Within a learned potential, harmonic, on a structure that the potential relaxed and DFT didn't, MnCoGa (space group I4mm, tetragonal) is found to have a wavenumber of the lowest-lying q = 0 optical phonon computed with an ML potential (negative for an unstable mode) of 197 1/cm, a maximum phonon frequency at Γ from a machine-learned interatomic potential (no NAC) of 264 1/cm, a phonon ω_min over cell-doubling q (ML potential, < 0 if imaginary) of 94 1/cm, an imaginary soft-mode frequency from an ML potential (most negative value, 0 if none) of 0 1/cm, a maximum phonon frequency (machine-learning potential) of 282 1/cm and an average vibrational frequency calculated with a machine-learned force field of 183 1/cm.
Within r2SCAN, defect chalcopyrite HgIn₂Te₄ (space group I4̄, tetragonal) (remark: without LO-TO splitting) is found to have a maximum zone-center phonon frequency (no LO-TO splitting) of 173 1/cm.